First-principles data

When a bismuth substitutional on selenium (site 2 of 5) in ordered HfS0.75Se1.25 (space group Pm) (on 1 of 10 sublattice sites) is calculated with optB88-vdW, the calculated occupied-unoccupied gap is 0.000 eV.
When TaIr (space group Pmma) is calculated with vdW-DF2, the DOS near EF (about ±0.4 eV) is 0.787 states/eV per atom.
We ran vdW-DF2 on the (110) La2ZnIn surface (space group P4/mmm) (slab thickness = 8.0 Å) and found that its calculated band-gap energy is 0.00 eV.
When TiPtCo2 (space group P21/m) is calculated with PBEsol, the cell volume per atom is 12.6 Å^3/atom.
When the (110) MgZrZn2 surface (space group Fm-3m) (slab thickness = 16.1 Å) is calculated with r²SCAN, the mean nearest-neighbour distance is 2.787 angstrom, the film thickness measured between the outermost atomic centers is 14.31 angstrom and the shortest nearest-neighbor distance is 2.723 angstrom.
When the (110) surface of SrPbSe2 (space group P4/mmm) (15.4 Å film) is calculated with PBEsol, the VBM depth below vacuum is 4.28 eV.
We ran r2SCAN+D3(BJ) on a phosphorus substitutional on arsenic in AsOF (space group P21/c) (on 1 of 8 sublattice sites) and found that its substitutional energy is -0.87 eV.
We ran r²SCAN on a neutral vacant tellurium site (site 1 of 5) in La4BiTe7 (space group P-4m2) (supercell of 24 atoms) and found that its average outward displacement of the defect's nearest neighbors is -0.009 angstrom and its maximum change in position of a host atom is 0.046 angstrom.
We ran HSE06 on the (010) BaSi surface (space group Pnma) (slab thickness = 6.1 Å) and found that its calculated band-gap energy is 0.00 eV.
When Mg14YSc (space group P4/mmm) is calculated with r2SCAN+SOC, the formation enthalpy is -0.02 eV/atom.
We ran r²SCAN on a neutral Ir-on-Nb antisite (12-fold site) in Nb4Ru5Ir (space group P-1) (30-atom cell, from the pure elements) and found that its defect formation energy is 0.80 eV.
When the (11-20) Nb2CSi surface (space group P63/mmc) (slab thickness = 4.8 Å) is calculated with HSE06, the vacuum work function is 4.04 eV.